DFT results

PBEsol gives the neutral V_Mg defect (site 2 of 2) in ordered Mg₀.₇₅Cd₀.₂₅F₂ (P2/m, #10) (periodic cell with 24 atoms) a net spin magnetisation per cell of 2.001 Bohr magnetons and a maximum atom-resolved spin moment of 0.242 Bohr magnetons. PBE gives the Bi_Ge defect (site 2 of 2) in ordered Ge₂.₅Si₀.₅N₄ (I4̄, #82) (doped with 20% bismuth) (remark: doubtful) a net spin magnetisation per cell of 0.108 Bohr magnetons and a maximum atom-resolved spin moment of 0.016 Bohr magnetons. PBEsol predicts that the neutral V_P defect (site 3 of 4) in B₂Al₃P₄As (R3m, #160) (periodic cell with 40 atoms) (remark: doubtful: the moment doesn't fit the electron count, so bands are partly filled on this k-mesh) has a net spin magnetisation per cell of 0.557 Bohr magnetons and a maximum atom-resolved spin moment of 0.125 Bohr magnetons. PBE gives a neutral N vacancy (site 8 of 8) in GeSi5N8 (Pm) (28-atom cell) (remark: doubtful) a net spin magnetisation per cell of 0.462 Bohr magnetons and a maximum atom-resolved spin moment of 0.084 Bohr magnetons. PBEsol predicts that the F_O defect (next to 1 Si and 2 Ti) in TiSiO₄ (titanium orthosilicate) (Cmmm, #65) (doped with 12.5% fluorine) (remark: doubtful) has a net spin magnetisation per cell of 1 Bohr magnetons and a maximum atom-resolved spin moment of 0.312 Bohr magnetons. PBE predicts that the neutral V_N defect (site 4 of 4) in ordered Ge₁.₅Si₁.₅N₄ (C2, #5) (periodic cell with 28 atoms) (remark: doubtful: the moment doesn't fit the electron count, so bands are partly filled on this k-mesh) has a net spin magnetisation per cell of 0.849 Bohr magnetons and a maximum atom-resolved spin moment of 0.153 Bohr magnetons. PBEsol gives the neutral V_Ba defect in Ba₂TiSnO₆ (Amm2, #38) (periodic cell with 30 atoms) (remark: doubtful: the moment doesn't fit the electron count, so bands are partly filled on this k-mesh) a net spin magnetisation per cell of 0.932 Bohr magnetons and a maximum atom-resolved spin moment of 0.088 Bohr magnetons. r2SCAN predicts that the Ga_Ru defect in Sr₂RuSnO₆ (I4/m, #87) (1 out of 4) has a net spin magnetisation per cell of 7 Bohr magnetons and a maximum atom-resolved spin moment of 1.301 Bohr magnetons.